First-principles data

Within LDA, NbHf2IrO8 (space group #35) (remark: doubtful) is found to have a mean electron effective mass of 0.62 m_e.
Within PET-OMat-S (machine-learned potential), VGaLi2O4 (space group #12) is found to have a shear modulus (Hill average) of 64.56 GPa, a Young's modulus (Hill average) of 164.6 GPa, a Poisson's ratio (Hill average) of 0.275, a longitudinal speed of sound in a polycrystal of 6.873 km/s, a transverse speed of sound in a polycrystal of 3.830 km/s and an elastic Debye temperature of 602.4 K.
Within SevenNet-l3i5 (machine-learned potential), ordered Mg0.5Zn0.5O (space group #26) (same cell size and shape as CdZnO2) is found to have a shear modulus (Hill average) of 45.00 GPa, a Young's modulus (Hill average) of 105.5 GPa, a Poisson's ratio (Hill average) of 0.172, a longitudinal speed of sound in a polycrystal of 5.730 km/s, a transverse speed of sound in a polycrystal of 3.606 km/s and an elastic Debye temperature of 483.6 K.
Within LDA (VWN), CeAg2Ge2 (space group I4/mmm) is found to have a largest spin moment on one atom of 0.716 μB. In the lab, it shows an ordered moment of 1.5 μB (for Ce).
Within optB86b-vdW, PtRu2 (space group #155) (remark: doubtful: it includes the strain energy of another functional's geometry) is found to have a formation energy of 0.07 eV/atom.
Within GGA-PBEsol, TiMoSe4 (space group Imma) is found to have a density of states within about 0.4 eV of the Fermi level of 0.581 states/eV per atom.
Within HSE, ZnTe (+1.6% (001) biaxial strain, out-of-plane dimension fixed) is found to have a calculated band gap of 1.76 eV. Measurements on unstrained ZnTe (cubic, F-43m) find a band gap of 2.2 eV (298 K).
Within PET-OMat-S (machine-learned potential), In2Ni4MnLu (space group #166) (+0.8% biaxial strain parallel to (0001)) is found to have a volume of 15.3 Å³/atom.